DFT results

[r2SCAN] orthorhombic GaAlS3 (010) surface in Pnma, thickness t = 5.3 Å: surface energy = 0.52 J/m2